{"formula": "VNbCSn", "sg": "P-3m1", "xc": "r2SCAN meta-GGA", "DOS within ~0.4 eV of EF [states/eV per atom]": 0.591}
{"formula": "AlCu3Ti2(10-10)", "sg": "#194", "case": "8.5 Å film", "xc": "DFT (PBEsol)", "work function Φ [eV]": 4.00}
{"formula": "Ni3Sr2(100)", "sg": "#71", "case": "8.4 Å film", "xc": "MGGAC", "DOS within ~0.2 eV of EF [states/eV per atom]": 1.055}
{"formula": "Mg2AsPO7", "sg": "#8", "case": "neutral oxygen vacancy (VO) (site 5 of 5), 55-atom cell, from the pure elements", "xc": "DFT (PBEsol)", "formation energy E_f [eV]": 2.50}
{"formula": "In2PSb", "sg": "Pm", "case": "neutral In vacancy (site 5 of 6), 24-atom cell, from the pure elements", "xc": "MS0", "remark": "doubtful: it includes the strain energy of another functional's geometry", "formation energy E_f [eV]": 3.00}
{"formula": "AlGa2InSe4", "sg": "#156", "case": "neutral gallium vacancy (VGa) (site 4 of 4), 48-atom cell", "xc": "HSE06+D3(BJ)", "computed largest spacing between adjacent energy levels near the Fermi level [eV]": 1.010, "computed electronic gap between occupied and empty levels [eV]": 0.000}
{"formula": "CuSc2Se(010)", "sg": "#63", "case": "10.5 Å film", "xc": "r2SCAN meta-GGA", "surface energy σ [J m-2]": 0.37}
{"formula": "Pd2ZrSr(110)", "sg": "#123", "case": "9.6 Å film", "xc": "DFT-LDA", "work function Φ [eV]": 2.37}
{"formula": "Pb3SeTe2(110)", "sg": "#129", "case": "9.6 Å film", "xc": "SCAN+rVV10", "IP [eV]": 4.62}
{"formula": "Al2Ga2P3Sb", "sg": "#5", "case": "neutral antimony on the aluminum site (SbAl), 32-atom cell", "xc": "HSE06 hybrid DFT", "computed electronic gap between occupied and empty levels [eV]": 0.517}
{"formula": "W2Sc2C3", "sg": "#12", "xc": "r2SCAN meta-GGA", "average volume per atom [A^3/atom]": 12.9}
{"formula": "WBaO4", "sg": "#15", "case": "platinum incorporated on the tungsten sublattice (PtW), 1 in 4", "xc": "DFT (PBEsol)", "energy of substitution [eV]": 10.49}